Computed values

formula, case, method, remark, result
Ti-doped Σ13 (431)[1̄11] symmetric tilt GB in fcc Cu, "substitutional at Cu site, 3.07 solute atoms/nm²", LAK + Landauer transport, the same calculation in r2SCAN missed its lab check on pure metals' clean boundaries; may not be converged, solute-induced increase in specific grain boundary resistance 0.333 fΩ m²; RA 0.480 fΩ m²; average electron reflection coefficient 35.6 %; ballistic Landauer conductance per unit area 0.7426 ×10¹⁵ S/m²
F at the Σ5 (310)[001] symmetric tilt grain boundary in fcc Ir, "substituting for Ir, 1.07 solute atoms per nm²", PBEsol + Landauer transport, the same calculation in r2SCAN missed its lab check on pure metals' clean boundaries; may not be converged, solute-induced increase in specific grain boundary resistance 0.004 fΩ m²; RA 0.788 fΩ m²; average electron reflection coefficient 61.8 %; ballistic Landauer conductance per unit area 0.7851 ×10¹⁵ S/m²
Ru_Al at the asymmetric Σ75 (3 4̄ 0)/(2 1̄1 10) GB (θ = 52.2°) in CsCl-structured RuAl, "lowest-energy configuration found, 3.0 antisites/nm²", LAK + Landauer transport, "the same calculation in r2SCAN missed its lab check on pure metals' clean boundaries; includes any change in the boundary's own structure; without spin, though a magnetic state lies lower", solute-induced increase in specific grain boundary resistance 0.275 fΩ m²
substitutional B on Si sites at the (011) twin boundary in C54 TiSi₂, "0.88 solute atoms per nm², with a the shortest axis and c the longest", LAK + Landauer transport, the same calculation in r2SCAN missed its lab check on pure metals' clean boundaries; may not be converged, solute-induced increase in specific grain boundary resistance -0.014 fΩ m²; RA 0.800 fΩ m²; average electron reflection coefficient 33.0 %; ballistic Landauer conductance per unit area 0.4123 ×10¹⁵ S/m²
O solute at the (101̄3)[12̄10] STGB in hcp Ru, "at interstitial sites, 4.5 atoms nm⁻² of solute", LAK + Landauer transport, the same calculation in r2SCAN missed its lab check on pure metals' clean boundaries; may not be converged, solute-induced increase in specific grain boundary resistance 0.282 fΩ m²; RA 0.601 fΩ m²; average electron reflection coefficient 51.5 %; ballistic Landauer conductance per unit area 0.8569 ×10¹⁵ S/m²
Sn at the Σ3 (110) twist grain boundary in bcc Mo, "substituting for Mo, 1.19 solute atoms per nm²", PBEsol + Landauer transport, the same calculation in r2SCAN missed its lab check on pure metals' clean boundaries; may not be converged, solute-induced increase in specific grain boundary resistance 0.146 fΩ m²; RA 0.887 fΩ m²; average electron reflection coefficient 51.5 %; ballistic Landauer conductance per unit area 0.5805 ×10¹⁵ S/m²
P at the Σ5(001) twist GB in fcc Rh, "at interstitial sites, 2.77 atoms nm⁻² of solute", r²SCAN + Landauer transport, this method missed its lab check on pure metals' clean boundaries; the solute changed the boundary's structure; the functionals differ widely on the added resistance; may not be converged, solute-induced increase in specific grain boundary resistance 0.048 fΩ m²; RA 0.446 fΩ m²; average electron reflection coefficient 51.5 %; ballistic Landauer conductance per unit area 1.154 ×10¹⁵ S/m²
interstitial H at the Σ3 (111)[11̄0] STGB in CsCl-structured NiAl, boundary loaded with 1.76 solute atoms per nm², PBEsol + Landauer transport, the same calculation in r2SCAN missed its lab check on pure metals' clean boundaries; may not be converged, solute-induced increase in specific grain boundary resistance 0.006 fΩ m²; RA 0.685 fΩ m²; average electron reflection coefficient 42.6 %; ballistic Landauer conductance per unit area 0.6222 ×10¹⁵ S/m²
P at the Σ3 (111)[1-10] symmetric tilt grain boundary in bcc W, "interstitial, 5.75 solute atoms per nm²", PBEsol + Landauer transport, the same calculation in r2SCAN missed its lab check on pure metals' clean boundaries; the solute changed the boundary's structure; the functionals differ widely on the added resistance; may not be converged, solute-induced increase in specific grain boundary resistance 0.15 fΩ m²; RA 1.56 fΩ m²; average electron reflection coefficient 59.2 %; ballistic Landauer conductance per unit area 0.3794 ×10¹⁵ S/m²
"Σ11 (113) symmetric tilt grain boundary about the [11̄0] axis in fluorite CoSi₂, with Zn substituting for Co", boundary loaded with 1.07 solute atoms per nm², LAK + Landauer transport, the same calculation in r2SCAN missed its lab check on pure metals' clean boundaries; may not be converged, solute-induced increase in specific grain boundary resistance 0.47 fΩ m²; RA 2.53 fΩ m²; average electron reflection coefficient 66.8 %; ballistic Landauer conductance per unit area 0.2636 ×10¹⁵ S/m²
S_Ni substitutional defect at the (011) twin boundary of MnP-type NiSi, boundary loaded with 1.51 solute atoms per nm², LAK + Landauer transport, the same calculation in r2SCAN missed its lab check on pure metals' clean boundaries; may not be converged, solute-induced increase in specific grain boundary resistance 0.35 fΩ m²; RA 2.23 fΩ m²; average electron reflection coefficient 55.5 %; ballistic Landauer conductance per unit area 0.2485 ×10¹⁵ S/m²